{"compound": "tetragonal Co2 Li1 P2", "space_group": "I4/mmm", "method": "GGA-PBEsol", "volume [Å³ per atom]": 12.1}
{"compound": "orthorhombic Cu1 Ga1 La1", "space_group": "Imm2", "method": "r2SCAN+SOC", "volume [Å³ per atom]": 21.4}